Calculated properties

compound & system & functional & remark & result \\
\hline
clean Ru(0001) surface & N atom (in C2H6N; bonded to 2 C, and to 2 Ru of the surface) of reacted Sn(NMe2)4 (split into C6H18N3Sn (on Ru) and C2H6N (on Ru)), surface concentration Γ = 0.99 nm⁻² & PBEsol ΔSCF on r2SCAN+rVV10 geometries & not checked against measurements; other products may be lower & Fermi-referenced nitrogen 1s binding energy plus the adsorbate-free surface's work function, minus the 1s binding energy of nitrogen bonded to 2 C and Sn in gaseous Sn(NMe2)4 0.29 eV \\
amorphous HfO2 with 6.7 OH per nm² & N atom (bonded to 2 C and Zr; accepting an H bond from O) of intact adsorbed Zr(NMe2)4, coverage 0.84 per nm² & r2SCAN ΔSCF on r2SCAN+rVV10 geometries & not checked against measurements; one small patch, and a learned potential made the glass; at best metastable, as a reacted form is lower; a bond of the surface opens & N 1s binding energy shift with respect to N bound to 2 C and one Zr in gas-phase TDMAZr -0.25 eV; N 1s core-level shift in the initial-state approximation, referenced to N with 2 C and one Zr as bonded neighbors in gaseous Zr[N(CH3)2]4 0.61 eV; final-state (screening) part of the N 1s shift (relative to N bonded to 2 C and Zr in gaseous Zr(NMe2)4) -0.86 eV \\
monoclinic ZrO2(010) between TiN(001) electrodes with 5.5 more O per nm² & N atom (bonded to 6 Ti at 2.10 to 2.20 Å; 2.9 Å from the defect's centre; 4.3 Å into the electrode from the electrode's outer plane) at O on N's site (4.3 Å into the electrode from the electrode's outer plane) in a stack & r2SCAN ΔSCF & atoms' shifts narrowly missed their lab check; one small model of the interface & N 1s chemical shift relative to the same atom in the absence of the defect -0.05 eV \\
pseudomorphic Al$_{0.25}$Ga$_{0.75}$N/GaN(0001) & N atom (bonded to 1 H at 1.01 Å and 3 Ga at 1.95 Å; bonded to the added H; 3.7 Å into the Al0.25Ga0.75N from the interface at the Ga face (0001) of GaN) at interstitial H (charge +1; 2.7 Å into the Al0.25Ga0.75N from the interface at the Ga face (0001) of GaN) in a stack & HSE06 ΔSCF & atoms' shifts narrowly missed their lab check; one small model of the interface; the alloy is an ordered stand-in; includes this model's interface dipole & ΔBE(N 1s) vs. the interior average of defect-free GaN 1.18 eV \\